Calculated properties

## RbYZnS₃ (space group #63)
an optimally tuned hybrid (PBE-based) results
tuned amount of Fock exchange in the short range: 33.7 %
Wannier spread Ω of the orbital used for tuning: 2.30 Å²

## CsInF₃ (space group #225)
an optimally tuned hybrid (PBE-based) results
tuned amount of Fock exchange in the short range: 49.5 %
Wannier spread Ω of the orbital used for tuning: 6.09 Å²

## antimony thiophosphate (space group #2)
an optimally tuned hybrid (PBE-based) results
tuned amount of Fock exchange in the short range: 28.2 %
Wannier spread Ω of the orbital used for tuning: 3.21 Å²

## CuCd₂AlSe₄ (space group #82)
an optimally tuned hybrid (PBE-based) results
tuned amount of Fock exchange in the short range: 34.8 %
Wannier spread Ω of the orbital used for tuning: 2.80 Å²

## Ag₂HgGeS₄ (space group #7)
an optimally tuned hybrid (PBE-based) results
tuned amount of Fock exchange in the short range: 25.2 %
Wannier spread Ω of the orbital used for tuning: 2.09 Å²

## Cd3Ta2O8 (space group C2/c)
an optimally tuned hybrid (PBE-based) results
tuned amount of Fock exchange in the short range: 23.4 %
Wannier spread Ω of the orbital used for tuning: 1.41 Å²

## MgZnSe2 (space group P-4m2)
an optimally tuned hybrid (PBE-based) results
tuned amount of Fock exchange in the short range: 39.2 %
Wannier spread Ω of the orbital used for tuning: 2.28 Å²

## Zn₅Al₂S₈ (space group #119)
an optimally tuned hybrid (PBE-based) results
tuned amount of Fock exchange in the short range: 33.9 %
Wannier spread Ω of the orbital used for tuning: 1.90 Å²

## orthorhombic zinc germanium dinitride (space group #33)
an optimally tuned hybrid (PBE-based) results
tuned amount of Fock exchange in the short range: 22.3 %
Wannier spread Ω of the orbital used for tuning: 1.45 Å²

## Cu₂AlBO₄ (space group #82)
an optimally tuned hybrid (PBE-based) results
tuned amount of Fock exchange in the short range: 34.0 %
Wannier spread Ω of the orbital used for tuning: 1.13 Å²

## Cu₂Ga₂Se₃S (space group #5)
an optimally tuned hybrid (PBE-based) results
tuned amount of Fock exchange in the short range: 26.5 %
Wannier spread Ω of the orbital used for tuning: 3.92 Å²

## α-trizinc divanadate
an optimally tuned hybrid (PBE-based) results
tuned amount of Fock exchange in the short range: 20.3 %
Wannier spread Ω of the orbital used for tuning: 1.01 Å²

## Cs₂AgNbS₄ (space group #70)
an optimally tuned hybrid (PBE-based) results
tuned amount of Fock exchange in the short range: 26.5 %
Wannier spread Ω of the orbital used for tuning: 2.51 Å²

## Sr4HfO6 (space group R-3c)
an optimally tuned hybrid (PBE-based) results
tuned amount of Fock exchange in the short range: 26.5 %
Wannier spread Ω of the orbital used for tuning: 1.34 Å²

## RbZnAs (space group #187)
an optimally tuned hybrid (PBE-based) results
tuned amount of Fock exchange in the short range: 28.1 %
Wannier spread Ω of the orbital used for tuning: 4.09 Å²

## thallium pyrovanadate (space group #164)
an optimally tuned hybrid (PBE-based) results
tuned amount of Fock exchange in the short range: 17.7 %
Wannier spread Ω of the orbital used for tuning: 1.48 Å²